Relaxed structures from a DFT study of Mo substituting for Ni at the (011) twin boundary in MnP-type NiSi

They can include metastable forms and reference structures, such as a clean host or a free molecule. Learned potentials proposed many of the starting structures, and made any amorphous part.

A periodic cell (MoNi79Si80), relaxed in r2SCAN with the first 24 atoms held:
160
Lattice="5.111 6.4961 0 -5.111 6.4961 0 0 0 28.746" pbc="T T T"
Ni 1.278 2.086 0
Ni -1.278 2.733 0
Ni -1.278 5.334 0
Ni 3.833 5.334 0
Ni -3.833 5.981 0
Ni 1.278 5.981 0
Ni 1.278 8.582 0
Ni -1.278 9.229 0
Si -0.401 0.762 0.951
Si 0.401 4.01 0.951
Si -0.401 7.258 0.951
Si 0.401 10.507 0.951
Si -2.846 5.54 1.96
Si 2.265 5.54 1.96
Si -2.265 8.788 1.96
Si 2.846 8.788 1.96
Si -0.291 2.292 26.787
Si 0.291 5.54 26.787
Si -0.291 8.788 26.787
Si 0.291 12.036 26.787
Si -2.956 4.011 27.796
Si 2.155 4.01 27.796
Si -2.155 7.258 27.796
Si 2.956 7.258 27.796
Ni -1.216 4.211 2.682
Ni -3.892 7.46 2.682
Ni 1.219 7.46 2.687
Ni -1.218 10.707 2.683
Ni 1.317 3.663 3.07
Ni -1.316 6.91 3.068
Ni 3.796 6.91 3.069
Ni 1.317 10.159 3.069
Si -0.344 2.343 3.839
Si 0.346 5.592 3.84
Si -0.347 8.839 3.839
Si 0.347 12.088 3.837
Si -2.182 3.988 4.784
Si 2.928 3.99 4.788
Si -2.922 7.237 4.785
Si 2.191 7.233 4.788
Ni 1.245 2.689 5.583
Ni -1.241 5.938 5.583
Ni 3.876 5.939 5.585
Ni 1.245 9.184 5.576
Ni -1.312 2.102 5.92
Ni -3.789 5.35 5.914
Ni 1.32 5.35 5.92
Ni -1.314 8.601 5.922
Si 0.373 0.802 6.699
Si -0.363 4.051 6.695
Si 0.365 7.298 6.691
Si -0.356 10.546 6.693
Si -2.192 5.684 7.663
Si 2.927 5.674 7.662
Si -2.911 8.931 7.664
Si 2.199 8.923 7.654
Ni 1.241 4.383 8.428
Ni -1.235 7.622 8.448
Ni 3.878 7.618 8.431
Ni 1.245 10.876 8.43
Ni -1.321 3.795 8.772
Ni -3.79 7.043 8.784
Ni 1.318 7.035 8.764
Ni -1.303 10.292 8.773
Si 0.361 2.497 9.549
Si 0.391 8.995 9.548
Si -0.361 5.728 9.574
Si -0.329 12.229 9.592
Si 2.201 4.099 10.507
Si -2.913 4.172 10.532
Si -2.192 7.356 10.536
Si 2.905 7.366 10.507
Ni -1.208 9.304 11.248
Ni -1.26 2.82 11.279
Ni 1.25 6.039 11.273
Ni -3.859 6.085 11.419
Ni 1.33 2.24 11.607
Ni 3.768 5.478 11.647
Ni 1.345 8.758 11.636
Ni -1.308 5.482 11.683
Si -0.387 0.948 12.348
Si 0.312 4.133 12.434
Si -0.261 7.421 12.376
Si 0.278 10.65 12.434
Si -2.112 9.054 13.343
Si 2.15 5.729 13.404
Si 2.948 8.983 13.416
Si -2.901 5.613 13.474
Mo -3.862 7.683 14.229
Ni -1.208 7.022 14.343
Ni 1.286 3.861 14.423
Ni -1.261 4.386 14.405
Ni 3.758 7.026 14.374
Ni 1.274 7.648 14.356
Ni 1.278 10.194 14.401
Ni -1.267 10.905 14.376
Si -0.402 8.968 15.331
Si 0.39 12.174 15.315
Si -0.441 2.509 15.391
Si 0.403 5.755 15.362
Si -2.253 7.441 16.298
Si 2.812 7.429 16.346
Si -2.85 4.181 16.354
Si 2.265 4.213 16.367
Ni 1.222 2.277 17.056
Ni -1.23 5.52 17.088
Ni 3.897 5.521 17.083
Ni 1.208 8.771 17.101
Ni -3.797 6.077 17.433
Ni -1.313 9.318 17.449
Ni -1.338 2.819 17.489
Ni 1.306 6.083 17.49
Si -0.344 0.895 18.221
Si 0.341 4.133 18.227
Si -0.369 7.389 18.229
Si 0.341 10.65 18.229
Si -2.201 5.747 19.177
Si 2.921 5.75 19.182
Si -2.928 8.992 19.162
Si 2.17 9.002 19.192
Ni -1.247 3.799 19.98
Ni 1.234 7.048 19.979
Ni -3.875 7.05 19.973
Ni -1.249 10.295 19.974
Ni 1.312 4.385 20.305
Ni -1.327 7.634 20.311
Ni 3.792 7.639 20.302
Ni 1.309 10.887 20.315
Si 0.365 2.439 21.082
Si -0.37 5.687 21.083
Si 0.356 8.935 21.087
Si -0.369 12.188 21.084
Si -2.199 4.059 22.055
Si 2.913 4.057 22.051
Si -2.925 7.305 22.053
Si 2.191 7.307 22.051
Ni -1.241 2.112 22.822
Ni -3.878 5.357 22.83
Ni 1.234 5.359 22.823
Ni -1.243 8.607 22.825
Ni 1.311 2.696 23.165
Ni -1.319 5.944 23.164
Ni 3.793 5.943 23.164
Ni 1.31 9.191 23.167
Si 0.364 0.747 23.961
Si -0.371 3.995 23.96
Si 0.365 7.241 23.959
Si -0.374 10.49 23.962
Si -2.903 5.593 24.909
Si 2.207 5.593 24.906
Si -2.21 8.841 24.907
Si 2.902 8.841 24.906
Ni 1.238 3.664 25.679
Ni -1.241 6.912 25.679
Ni 3.87 6.912 25.679
Ni 1.238 10.159 25.678
Ni -1.338 4.212 26.063
Ni -3.774 7.461 26.064
Ni 1.337 7.461 26.061
Ni -1.339 10.709 26.064

A periodic cell (MoNi79Si80), relaxed in r2SCAN with the first 24 atoms held:
160
Lattice="5.111 6.4961 0 -5.111 6.4961 0 0 0 28.746" pbc="T T T"
Ni 1.278 2.086 0
Ni -1.278 2.733 0
Ni -1.278 5.334 0
Ni 3.833 5.334 0
Ni -3.833 5.981 0
Ni 1.278 5.981 0
Ni 1.278 8.582 0
Ni -1.278 9.229 0
Si -0.401 0.762 0.951
Si 0.401 4.01 0.951
Si -0.401 7.258 0.951
Si 0.401 10.507 0.951
Si -2.846 5.54 1.96
Si 2.265 5.54 1.96
Si -2.265 8.788 1.96
Si 2.846 8.788 1.96
Si -0.291 2.292 26.787
Si 0.291 5.54 26.787
Si -0.291 8.788 26.787
Si 0.291 12.036 26.787
Si -2.956 4.011 27.796
Si 2.155 4.01 27.796
Si -2.155 7.258 27.796
Si 2.956 7.258 27.796
Ni -1.219 4.212 2.684
Ni -3.892 7.46 2.684
Ni 1.218 7.462 2.682
Ni -1.217 10.708 2.681
Ni 1.317 3.665 3.069
Ni -1.317 6.91 3.065
Ni 3.796 6.91 3.07
Ni 1.315 10.159 3.066
Si -0.346 2.345 3.838
Si 0.345 5.594 3.834
Si -0.348 8.839 3.837
Si 0.347 12.087 3.842
Si -2.192 3.989 4.784
Si 2.932 3.989 4.785
Si -2.922 7.237 4.786
Si 2.184 7.239 4.787
Ni 1.247 2.696 5.581
Ni -1.24 5.938 5.577
Ni 3.868 5.936 5.58
Ni 1.235 9.189 5.58
Ni -1.317 2.104 5.915
Ni -3.793 5.352 5.924
Ni 1.316 5.354 5.911
Ni -1.315 8.603 5.92
Si 0.363 0.806 6.68
Si -0.368 4.053 6.682
Si 0.358 7.298 6.699
Si -0.369 10.55 6.718
Si 2.195 8.924 7.649
Si -2.181 5.682 7.666
Si 2.921 5.684 7.661
Si -2.899 8.931 7.661
Ni 1.231 4.367 8.402
Ni 3.879 7.636 8.42
Ni 1.246 10.869 8.428
Ni -1.238 7.633 8.454
Ni -1.309 3.783 8.76
Ni -3.792 7.035 8.751
Ni 1.324 7.04 8.772
Ni -1.305 10.322 8.826
Si 0.371 2.475 9.571
Si -0.362 5.729 9.571
Si 0.381 8.983 9.558
Si -0.343 12.269 9.592
Si -2.88 4.102 10.501
Si 2.138 4.088 10.476
Si -2.228 7.346 10.52
Si 2.936 7.317 10.525
Ni -1.224 2.813 11.275
Ni -3.814 6.006 11.341
Ni 1.154 6.032 11.321
Ni -1.231 9.226 11.254
Ni 1.385 8.67 11.616
Ni 1.347 2.276 11.696
Ni -1.348 5.49 11.682
Mo 3.739 5.372 11.827
Si -0.263 0.955 12.383
Si 0.257 4.164 12.442
Si -0.314 7.432 12.395
Si 0.447 10.543 12.421
Si 2.943 8.996 13.41
Si -2.117 9.052 13.401
Si -2.93 5.724 13.468
Si 2.055 5.769 13.53
Ni 3.832 6.998 14.322
Ni 1.26 3.758 14.403
Ni -1.278 4.403 14.437
Ni -1.277 7.045 14.378
Ni -3.808 7.675 14.369
Ni 1.301 10.254 14.45
Ni 1.269 7.685 14.45
Ni -1.309 10.912 14.521
Si -0.403 2.447 15.321
Si 0.404 12.249 15.341
Si 0.366 5.744 15.368
Si -0.415 8.984 15.359
Si -2.266 7.44 16.347
Si 2.864 7.428 16.319
Si -2.842 4.203 16.39
Si 2.254 4.192 16.367
Ni 1.217 2.271 17.08
Ni -1.216 5.516 17.109
Ni 3.895 5.509 17.089
Ni 1.229 8.766 17.063
Ni -1.307 2.808 17.453
Ni -3.793 6.077 17.471
Ni 1.321 6.075 17.462
Ni -1.317 9.314 17.479
Si -0.349 0.886 18.23
Si 0.352 4.137 18.234
Si -0.339 7.392 18.236
Si 0.353 10.631 18.236
Si -2.188 5.747 19.194
Si 2.922 5.739 19.182
Si -2.929 8.991 19.183
Si 2.188 8.988 19.17
Ni -1.242 3.792 19.976
Ni -3.873 7.041 19.98
Ni 1.244 7.042 19.977
Ni -1.241 10.289 19.98
Ni 1.315 4.379 20.319
Ni -1.316 7.633 20.312
Ni 3.792 7.629 20.307
Ni 1.318 10.873 20.317
Si 0.362 2.43 21.089
Si -0.362 5.685 21.089
Si 0.367 8.927 21.087
Si -0.365 12.177 21.087
Si -2.191 4.053 22.055
Si 2.92 4.053 22.057
Si -2.917 7.301 22.055
Si 2.195 7.3 22.055
Ni -1.238 2.106 22.826
Ni -3.872 5.353 22.828
Ni 1.239 5.353 22.831
Ni -1.237 8.601 22.827
Ni 1.314 2.692 23.166
Ni -1.314 5.938 23.167
Ni 3.796 5.939 23.167
Ni 1.315 9.188 23.165
Si 0.368 0.743 23.962
Si -0.37 3.989 23.963
Si 0.369 7.239 23.962
Si -0.369 10.486 23.963
Si -2.901 5.592 24.91
Si 2.21 5.592 24.91
Si -2.208 8.84 24.908
Si 2.903 8.84 24.908
Ni 1.24 3.663 25.678
Ni -1.239 6.911 25.679
Ni 3.872 6.911 25.68
Ni 1.24 10.159 25.678
Ni -1.337 4.211 26.064
Ni -3.774 7.46 26.063
Ni 1.338 7.46 26.064
Ni -1.337 10.708 26.065

A periodic cell (MoNi79Si80), relaxed in r2SCAN with the first 24 atoms held:
160
Lattice="5.111 6.4961 0 -5.111 6.4961 0 0 0 28.746" pbc="T T T"
Ni 1.278 2.086 0
Ni -1.278 2.733 0
Ni -1.278 5.334 0
Ni 3.833 5.334 0
Ni -3.833 5.981 0
Ni 1.278 5.981 0
Ni 1.278 8.582 0
Ni -1.278 9.229 0
Si -0.401 0.762 0.951
Si 0.401 4.01 0.951
Si -0.401 7.258 0.951
Si 0.401 10.507 0.951
Si -2.846 5.54 1.96
Si 2.265 5.54 1.96
Si -2.265 8.788 1.96
Si 2.846 8.788 1.96
Si -0.291 2.292 26.787
Si 0.291 5.54 26.787
Si -0.291 8.788 26.787
Si 0.291 12.036 26.787
Si -2.956 4.011 27.796
Si 2.155 4.01 27.796
Si -2.155 7.258 27.796
Si 2.956 7.258 27.796
Ni -1.213 4.214 2.679
Ni -3.894 7.458 2.674
Ni 1.22 7.458 2.686
Ni -1.219 10.711 2.682
Ni 1.319 3.664 3.064
Ni -1.312 6.908 3.069
Ni 3.795 6.911 3.069
Ni 1.317 10.161 3.063
Si -0.34 2.344 3.833
Si -0.353 8.845 3.83
Si 0.343 12.087 3.834
Si 0.352 5.589 3.851
Si -2.174 3.987 4.778
Si 2.921 4 4.788
Si -2.923 7.232 4.776
Si 2.199 7.24 4.789
Ni 1.241 9.2 5.546
Ni 1.246 2.69 5.574
Ni -1.244 5.93 5.583
Ni 3.875 5.934 5.6
Ni -1.3 2.113 5.916
Ni -3.795 5.339 5.905
Ni 1.323 5.357 5.94
Ni -1.335 8.609 5.909
Si 0.351 7.32 6.648
Si 0.395 0.807 6.67
Si -0.325 4.044 6.723
Si -0.356 10.528 6.705
Si -2.213 5.646 7.648
Si 2.181 8.897 7.624
Si 2.938 5.645 7.688
Si -2.933 8.962 7.678
Ni -1.262 7.61 8.415
Ni 3.909 7.611 8.374
Ni 1.242 10.828 8.445
Ni 1.249 4.404 8.561
Ni 1.31 7.045 8.662
Ni -1.338 3.726 8.753
Ni -3.785 7.033 8.754
Ni -1.282 10.236 8.795
Si -0.474 5.702 9.474
Si -0.339 12.218 9.537
Si 0.366 2.461 9.611
Si 0.393 8.907 9.639
Si -2.921 4.126 10.547
Si -2.231 7.396 10.519
Si 2.991 7.482 10.452
Si 2.238 4.073 10.602
Mo 1.182 6.171 11.189
Ni -1.213 2.851 11.323
Ni -3.888 6.081 11.304
Ni -1.232 9.289 11.333
Ni 3.823 5.564 11.619
Ni 1.351 2.24 11.748
Ni -1.423 5.525 11.662
Ni 1.322 8.847 11.775
Si -0.294 0.95 12.443
Si 0.294 4.213 12.43
Si 0.254 10.724 12.444
Si -0.378 7.475 12.498
Si 2.194 5.65 13.423
Si -2.949 5.717 13.434
Si 2.971 8.966 13.429
Si -2.164 8.967 13.476
Ni 1.269 7.596 14.249
Ni 1.258 3.713 14.424
Ni -1.285 4.379 14.427
Ni 3.827 6.985 14.403
Ni -3.843 7.632 14.409
Ni 1.274 10.227 14.368
Ni -1.304 6.982 14.453
Ni -1.29 10.869 14.471
Si 0.405 5.722 15.338
Si 0.402 12.198 15.331
Si -0.427 2.446 15.357
Si -0.362 8.929 15.355
Si -2.857 4.176 16.343
Si 2.8 7.424 16.332
Si 2.256 4.194 16.372
Si -2.273 7.449 16.383
Ni 1.202 2.28 17.07
Ni -1.231 5.519 17.077
Ni 3.891 5.517 17.078
Ni 1.217 8.765 17.129
Ni -1.334 2.813 17.467
Ni -3.804 6.061 17.456
Ni 1.307 6.06 17.474
Ni -1.313 9.318 17.472
Si -0.353 0.887 18.227
Si 0.325 4.138 18.236
Si -0.354 7.381 18.239
Si 0.343 10.641 18.245
Si -2.196 5.744 19.177
Si 2.922 5.743 19.18
Si -2.932 8.994 19.177
Si 2.182 8.997 19.206
Ni -1.245 3.798 19.987
Ni -3.876 7.044 19.979
Ni 1.237 7.04 19.983
Ni -1.249 10.292 19.983
Ni 1.31 4.381 20.315
Ni -1.325 7.63 20.316
Ni 3.791 7.631 20.312
Ni 1.313 10.885 20.324
Si 0.36 2.434 21.087
Si -0.369 5.685 21.09
Si 0.357 8.932 21.092
Si -0.371 12.18 21.09
Si -2.197 4.057 22.062
Si 2.915 4.057 22.058
Si -2.922 7.304 22.058
Si 2.19 7.305 22.057
Ni -1.241 2.108 22.83
Ni -3.877 5.358 22.83
Ni 1.235 5.358 22.83
Ni -1.242 8.604 22.83
Ni 1.312 2.696 23.165
Ni -1.317 5.944 23.169
Ni 3.793 5.943 23.168
Ni 1.311 9.19 23.17
Si 0.367 0.747 23.963
Si -0.371 3.993 23.964
Si 0.367 7.241 23.964
Si -0.372 10.489 23.964
Si -2.903 5.592 24.91
Si 2.209 5.593 24.91
Si -2.212 8.841 24.91
Si 2.9 8.841 24.911
Ni 1.238 3.665 25.68
Ni -1.241 6.912 25.68
Ni 3.871 6.912 25.68
Ni 1.238 10.16 25.68
Ni -1.338 4.212 26.066
Ni -3.774 7.46 26.066
Ni 1.337 7.46 26.066
Ni -1.339 10.708 26.066

A periodic cell (MoNi79Si80), relaxed in r2SCAN with the first 24 atoms held:
160
Lattice="5.111 6.4961 0 -5.111 6.4961 0 0 0 28.746" pbc="T T T"
Ni 1.278 2.086 0
Ni -1.278 2.733 0
Ni -1.278 5.334 0
Ni 3.833 5.334 0
Ni -3.833 5.981 0
Ni 1.278 5.981 0
Ni 1.278 8.582 0
Ni -1.278 9.229 0
Si -0.401 0.762 0.951
Si 0.401 4.01 0.951
Si -0.401 7.258 0.951
Si 0.401 10.507 0.951
Si -2.846 5.54 1.96
Si 2.265 5.54 1.96
Si -2.265 8.788 1.96
Si 2.846 8.788 1.96
Si -0.291 2.292 26.787
Si 0.291 5.54 26.787
Si -0.291 8.788 26.787
Si 0.291 12.036 26.787
Si -2.956 4.011 27.796
Si 2.155 4.01 27.796
Si -2.155 7.258 27.796
Si 2.956 7.258 27.796
Ni -1.219 4.211 2.679
Ni -3.894 7.459 2.68
Ni 1.216 7.46 2.679
Ni -1.22 10.708 2.684
Ni 1.314 3.664 3.065
Ni -1.319 6.911 3.068
Ni 3.793 6.911 3.067
Ni 1.313 10.159 3.066
Si -0.349 2.344 3.835
Si 0.341 5.592 3.835
Si -0.35 8.839 3.838
Si 0.344 12.089 3.837
Si -2.193 3.993 4.781
Si 2.918 3.989 4.783
Si -2.928 7.239 4.783
Si 2.18 7.238 4.781
Ni 1.233 2.692 5.576
Ni -1.246 5.942 5.581
Ni 3.861 5.938 5.574
Ni 1.236 9.187 5.575
Ni -1.327 2.106 5.912
Ni -3.798 5.356 5.919
Ni 1.309 5.354 5.916
Ni -1.326 8.604 5.922
Si 0.349 0.804 6.68
Si -0.369 4.051 6.683
Si 0.355 7.303 6.69
Si -0.365 10.549 6.685
Si -2.191 5.671 7.66
Si 2.905 5.668 7.653
Si -2.941 8.917 7.66
Si 2.185 8.924 7.654
Ni 1.22 4.369 8.434
Ni -1.255 7.62 8.43
Ni 3.862 7.616 8.427
Ni 1.236 10.878 8.432
Ni -1.333 10.273 8.746
Ni -1.317 3.776 8.755
Ni -3.815 7.027 8.753
Ni 1.303 7.03 8.764
Si 0.362 8.989 9.534
Si -0.395 12.22 9.545
Si 0.352 2.474 9.582
Si -0.386 5.732 9.576
Si -2.887 4.112 10.508
Si 2.183 4.108 10.504
Si -2.25 7.363 10.51
Si 2.901 7.355 10.516
Ni -3.914 6.01 11.245
Ni -1.256 9.305 11.233
Ni -1.248 2.783 11.305
Ni 1.239 6.031 11.279
Ni 3.763 5.473 11.643
Ni 1.342 8.742 11.612
Ni 1.317 2.257 11.69
Ni -1.357 5.508 11.667
Si -0.283 7.453 12.336
Si -0.308 0.89 12.397
Si 0.249 4.177 12.446
Si 0.243 10.606 12.42
Si -3.045 5.54 13.341
Si 2.156 5.642 13.403
Si 2.925 8.845 13.426
Si -2.134 8.877 13.399
Ni -3.91 7.517 14.28
Ni 1.311 3.638 14.357
Ni -1.279 4.196 14.365
Mo -1.28 6.777 14.375
Ni 3.832 6.899 14.375
Ni 1.242 10.134 14.392
Ni -1.279 10.822 14.373
Ni 1.35 7.516 14.465
Si -0.376 2.353 15.319
Si -0.425 8.878 15.348
Si 0.398 12.139 15.344
Si 0.485 5.539 15.405
Si 2.31 4.114 16.327
Si -2.802 4.181 16.298
Si 2.86 7.39 16.351
Si -2.274 7.457 16.413
Ni 1.21 2.25 17.131
Ni -1.201 5.513 17.083
Ni 3.902 5.477 17.103
Ni 1.236 8.758 17.055
Ni -1.31 2.786 17.443
Ni -3.796 6.034 17.467
Ni 1.356 6.013 17.501
Ni -1.302 9.309 17.514
Si -0.347 0.862 18.231
Si 0.329 4.116 18.239
Si -0.307 7.367 18.238
Si 0.371 10.608 18.242
Si -2.172 5.736 19.172
Si 2.949 5.726 19.201
Si -2.92 8.991 19.212
Si 2.201 8.973 19.164
Ni -1.24 3.778 19.992
Ni -3.861 7.033 19.983
Ni 1.258 7.03 19.994
Ni -1.225 10.275 20.001
Ni 1.318 4.384 20.313
Ni -1.302 7.624 20.318
Ni 3.803 7.619 20.32
Ni 1.334 10.868 20.312
Si 0.369 2.431 21.092
Si -0.366 5.674 21.086
Si 0.385 8.92 21.087
Si -0.351 12.167 21.093
Si -2.187 4.053 22.064
Si 2.919 4.056 22.062
Si -2.912 7.304 22.057
Si 2.206 7.302 22.067
Ni -1.23 2.108 22.834
Ni -3.865 5.356 22.831
Ni 1.242 5.358 22.827
Ni -1.231 8.606 22.825
Ni 1.319 2.692 23.172
Ni -1.311 5.943 23.166
Ni 3.804 5.94 23.172
Ni 1.321 9.19 23.17
Si 0.374 0.744 23.966
Si -0.363 3.995 23.966
Si 0.372 7.242 23.963
Si -0.363 10.487 23.964
Si -2.898 5.592 24.912
Si 2.211 5.592 24.91
Si -2.206 8.84 24.908
Si 2.905 8.841 24.912
Ni 1.242 3.663 25.682
Ni -1.237 6.912 25.679
Ni 3.874 6.911 25.681
Ni 1.242 10.16 25.682
Ni -1.336 4.212 26.068
Ni -3.771 7.46 26.068
Ni 1.339 7.46 26.067
Ni -1.336 10.708 26.063

A periodic cell (MoNi79Si80), relaxed in r2SCAN with the first 24 atoms held:
160
Lattice="5.111 6.4961 0 -5.111 6.4961 0 0 0 28.746" pbc="T T T"
Ni 1.278 2.086 0
Ni -1.278 2.733 0
Ni -1.278 5.334 0
Ni 3.833 5.334 0
Ni -3.833 5.981 0
Ni 1.278 5.981 0
Ni 1.278 8.582 0
Ni -1.278 9.229 0
Si -0.401 0.762 0.951
Si 0.401 4.01 0.951
Si -0.401 7.258 0.951
Si 0.401 10.507 0.951
Si -2.846 5.54 1.96
Si 2.265 5.54 1.96
Si -2.265 8.788 1.96
Si 2.846 8.788 1.96
Si -0.291 2.292 26.787
Si 0.291 5.54 26.787
Si -0.291 8.788 26.787
Si 0.291 12.036 26.787
Si -2.956 4.011 27.796
Si 2.155 4.01 27.796
Si -2.155 7.258 27.796
Si 2.956 7.258 27.796
Ni -1.216 4.212 2.682
Ni -3.892 7.461 2.683
Ni 1.219 7.46 2.687
Ni -1.218 10.708 2.684
Ni 1.317 3.664 3.069
Ni -1.315 6.911 3.068
Ni 3.796 6.911 3.069
Ni 1.317 10.159 3.069
Si -0.344 2.344 3.839
Si 0.347 5.592 3.841
Si -0.347 8.84 3.84
Si 0.348 12.089 3.837
Si -2.181 3.991 4.785
Si 2.927 3.992 4.788
Si -2.921 7.24 4.785
Si 2.191 7.236 4.788
Ni 1.245 2.692 5.583
Ni -1.239 5.94 5.584
Ni 3.876 5.941 5.585
Ni 1.246 9.187 5.578
Ni -1.312 2.106 5.921
Ni -3.788 5.353 5.916
Ni 1.321 5.354 5.923
Ni -1.314 8.604 5.924
Si 0.372 0.805 6.696
Si -0.359 4.053 6.697
Si 0.366 7.302 6.695
Si -0.356 10.55 6.693
Si -2.189 5.687 7.664
Si 2.926 5.681 7.663
Si -2.916 8.933 7.665
Si 2.2 8.929 7.658
Ni 1.243 4.384 8.437
Ni -1.236 7.63 8.446
Ni 3.881 7.626 8.434
Ni 1.246 10.881 8.432
Ni -1.313 3.796 8.774
Ni -3.79 7.047 8.78
Ni 1.321 7.043 8.767
Ni -1.306 10.293 8.771
Si 0.367 2.496 9.569
Si -0.363 5.739 9.569
Si 0.387 8.999 9.551
Si -0.34 12.236 9.583
Si 2.208 4.116 10.516
Si -2.904 4.162 10.526
Si -2.201 7.374 10.53
Si 2.919 7.377 10.514
Ni -1.249 2.82 11.291
Ni 1.25 6.063 11.262
Ni -1.214 9.309 11.253
Ni -3.862 6.081 11.369
Ni 1.346 8.761 11.637
Ni 1.333 2.258 11.652
Ni -1.325 5.501 11.673
Ni 3.78 5.5 11.655
Si -0.344 0.949 12.405
Si 0.302 4.177 12.406
Si -0.259 7.425 12.388
Si 0.286 10.659 12.413
Si -2.117 9.027 13.349
Si 2.151 5.743 13.392
Si 2.952 8.973 13.416
Si -2.922 5.636 13.454
Ni 1.277 3.867 14.374
Ni -1.273 4.393 14.387
Ni -1.205 7.021 14.357
Ni 3.76 7.021 14.392
Ni 1.277 7.647 14.372
Mo -3.833 7.673 14.377
Ni 1.278 10.189 14.374
Ni -1.284 10.889 14.357
Si -0.397 8.974 15.33
Si 0.364 12.13 15.292
Si -0.441 2.532 15.398
Si 0.404 5.743 15.354
Si -2.842 4.165 16.334
Si 2.252 4.178 16.341
Si -2.211 7.45 16.344
Si 2.813 7.427 16.359
Ni 1.221 2.26 17.096
Ni -1.225 5.503 17.092
Ni 3.879 5.503 17.073
Ni 1.209 8.764 17.11
Ni -3.805 6.084 17.374
Ni -1.343 2.814 17.494
Ni 1.304 6.064 17.484
Ni -1.306 9.319 17.456
Si -0.355 0.879 18.217
Si 0.347 4.118 18.231
Si -0.364 7.379 18.234
Si 0.349 10.662 18.22
Si -2.216 5.742 19.163
Si 2.918 5.742 19.178
Si -2.923 8.994 19.178
Si 2.168 9.001 19.196
Ni -1.25 3.799 19.976
Ni -3.877 7.049 19.966
Ni 1.234 7.044 19.98
Ni -1.243 10.294 19.972
Ni 1.312 4.386 20.31
Ni -1.326 7.627 20.313
Ni 3.791 7.632 20.301
Ni 1.309 10.883 20.315
Si 0.36 2.439 21.082
Si -0.372 5.682 21.083
Si 0.355 8.931 21.089
Si -0.367 12.185 21.083
Si 2.914 4.054 22.05
Si -2.2 4.056 22.054
Si -2.928 7.302 22.05
Si 2.19 7.303 22.053
Ni -1.242 2.109 22.822
Ni -3.879 5.354 22.831
Ni 1.234 5.355 22.824
Ni -1.244 8.603 22.826
Ni 1.31 2.693 23.164
Ni -1.321 5.942 23.162
Ni 3.794 5.941 23.163
Ni 1.31 9.188 23.168
Si 0.365 0.745 23.962
Si -0.372 3.993 23.959
Si 0.365 7.238 23.959
Si -0.374 10.487 23.962
Si -2.903 5.593 24.909
Si 2.208 5.592 24.906
Si -2.211 8.841 24.907
Si 2.903 8.841 24.907
Ni 1.238 3.663 25.678
Ni -1.241 6.912 25.678
Ni 3.87 6.911 25.679
Ni 1.239 10.159 25.678
Ni -1.338 4.212 26.063
Ni -3.774 7.461 26.065
Ni 1.336 7.46 26.06
Ni -1.339 10.708 26.064
